According to r2SCAN meta-GGA, substitutional P on the N site adjacent to substitutional Fe on the Ga site in wurtzite GaN in P6_3mc (charge 0, C3v symmetry, local vibrational mode: the highest of 2, 2-fold degenerate, in a phonon gap) (remark: its lab check passed, but had no case like this) has a ν_harm of 460 cm^-1. At the RPBE at r²SCAN's lattice level, a H interstitial in theta-Al2O3 in C2/m (charge -1, Cs symmetry, local vibrational mode: the 2nd highest of 3) shows a ν_harm of 1774 cm^-1. At the r²SCAN+rVV10 level, the band of the torsion of OH bonded to Si (mixed with the rock of CH3 bonded to N; one mode per cell) at the reacting site after the step Hf-O-H* + Zr(NMe2)4 → Hf-O-Zr(NMe2)3* + HNMe2 (earlier: HfCl4 binds at O-H and loses Cl as HCl, then H2O replaces the grafted group's Cl with OH, releasing HCl (three times)) on hydroxylated (101) face of α-cristobalite SiO2 with 4.9 OH nm⁻² present as single silanols (1.6 nm² per periodic cell) (remark: such values missed their lab check in r2SCAN+rVV10; the product may have lower forms) shows a ν̃_harm of 1197 cm^-1. At the HSE06 at r²SCAN's lattice level, substitutional Si on the Al site adjacent to substitutional B on the Al site in wurtzite AlN in P6_3mc (charge 0, C1 symmetry, local vibrational mode: the 3rd highest of 3, mostly of atoms other than the defect's B and Si, in a phonon gap) (remark: its lab check passed, but had no case like this) shows a ν_harm of 601 cm^-1. At the rev-vdW-DF2 level, the band of the Mo-O stretch of O bonded to Mo (the higher in wavenumber of 2 such; one mode per cell) at the reacting site after the step S-H* + MoO2Cl2 → S-MoO2Cl* + HCl on Ge(100)-(2×1), with one SH and one H on each dimer, and every SH on the same side of the row (1.3 nm² cell) (remark: the product may have lower forms) shows a ν̃_harm of 973 cm^-1. At the r²SCAN+rVV10 level, a gain peak (mostly the C-H stretch of CH bonded to two C and Ru) in the infrared difference spectrum (after less before, reacting groups only, field normal to the surface, 20 cm-1 line width) of the step RuCp2 → Ru(C5H5)* + C5H5* on uncovered (110) face of molybdenum (1.1 nm² per periodic cell) (remark: such values missed their lab check in r2SCAN+rVV10; the product may have lower forms) shows a ν̃_harm of 3238 cm^-1. According to rev-vdW-DF2, the band of the Mo-O stretch of O bonded to three Mg and Mo (mixed with the symmetric Mg-O stretch of O bonded to three Mg and Mo; skeletal bend at Mg bonded to six O; one mode per cell) at the reacting site after the step O-H* + MoO2Cl2 → O-MoO2Cl* + HCl on MgO(111) covered with bridging OH at 13.1 per square nanometre (0.9 nm² per periodic cell) (remark: such values missed their lab check in r2SCAN+rVV10; the product may have lower forms) has a ν̃_harm of 743 cm^-1. At the DFT (PBEsol) level, the band of the antisymmetric N-H stretch of hydrogen-bonded NH2 bonded to Hf and Si (one mode per cell) at the reacting site before the step N-HfCl3* + N2H4 → N-HfCl2(NHNH2)* + HCl (earlier: HfCl4 binds at N-H and loses Cl as HCl) on (0001) surface of β-Si3N4 bearing 6.0 NH2 and 6.0 NH per square nanometer (1.5 nm² per periodic cell) (remark: such values missed their lab check in r2SCAN+rVV10) shows a ν̃_harm of 3322 cm^-1. According to rev-vdW-DF2, the band of the skeletal bend at C bonded to three C and Ru (2 modes per cell) at the reacting site after the step O-H* + Ru(EtCp)(dmpd) → O-Ru(EtCp)* + Hdmpd (dmpd = 2,4-dimethylpentadienyl) on hydroxylated m-HfO2(-111) with 2.3 terminal and 2.3 bridging OH groups per nm² (1.3 nm² per periodic cell) (remark: such values missed their lab check in r2SCAN+rVV10; the product may have lower forms) has an intensity-weighted average harmonic wavenumber of 603 cm^-1. According to rev-vdW-DF2, the band of the skeletal bend at C bonded to two C, N and two W (mixed with the skeletal bend at CH bonded to two C and two W; skeletal bend at CH bonded to two C and W; the highest in wavenumber of 3 such; one mode per cell) at the reacting site after the step aniline → NHPh* + H* (aniline dissociates at a bond to H) on uncovered (110) face of tungsten (1.1 nm² per periodic cell) (remark: such values missed their lab check in r2SCAN+rVV10; the product may have lower forms) has a ν̃_harm of 486 cm^-1. At the PBEsol at r²SCAN's lattice level, a H interstitial adjacent to substitutional Si on the As site in zinc-blende BAs (charge 0, Cs symmetry, local vibrational mode: the 3rd highest of 9) shows a vibrational wavenumber in the harmonic approximation using a cell with 64 sites and a single k point of 779 cm^-1. According to rev-vdW-DF2, the band of the rock of SiH2 bonded to two Ge (one mode per cell) at the reacting site before the step SiH2* → SiH* + H* (bridging neighbouring atoms of two dimers in one row (Ge and Ge)) on otherwise pristine 2×1-reconstructed silicon (001) surface (2.4 nm² per periodic cell) has a ν̃_harm of 377 cm^-1. At the DFT (PBEsol) level, the band of the Ta-Cl stretch of Cl bonded to Ta (one mode per cell) at the reacting site after the step TaCl5 → TaCl4* + Cl* on uncovered (111) face of iridium (1.0 nm² per periodic cell) (remark: such values missed their lab check in r2SCAN+rVV10; the product may have lower forms) shows a ν̃_harm of 375 cm^-1. According to r2SCAN meta-GGA, Al on Y's site next to N on O's site in cubic Y2O3 in Ia-3 (charge -1, C1 symmetry, local vibrational mode: the only one found about its light atoms) (remark: its lab check passed, but had no case like this; may lie within the host's longitudinal optical band) has a ν_harm of 651 cm^-1 and a localised-mode wavenumber in the harmonic approximation for ¹⁵N rather than ¹⁴N on the defect's N site of 648 cm^-1. According to rev-vdW-DF2, the band of the skeletal bend at N bonded to two C and two Ru (mixed with the skeletal bend at Ru bonded to N and 9 Ru; the 3rd highest in wavenumber of 3 such; one mode per cell) at the reacting site before the step NMe2* → MeN=CH2* + H* (earlier: NMe2 is adsorbed alone) on uncovered (0001) face of ruthenium (1.0 nm² per periodic cell) (remark: such values missed their lab check in r2SCAN+rVV10) has a ν̃_harm of 293 cm^-1. According to r2SCAN meta-GGA, substitutional Si on the Hf site adjacent to substitutional N on the O site in hafnium zirconium oxide (HfZrO4) in Pc (polar orthorhombic phase, Hf and Zr in alternate (001) planes, charge +3, at a 3-fold site of O, C1 symmetry, local vibrational mode: the 2nd highest of 2) (remark: its lab check passed, but had no case like this) has a ν_harm of 843 cm^-1, a harmonic frequency with the defect's ²⁸Si replaced by ³⁰Si of 834 cm^-1 and a harmonic vibrational frequency with ¹⁸O substituted for ¹⁶O at an O site 1.69 Å from the defect Si atom of 827 cm^-1.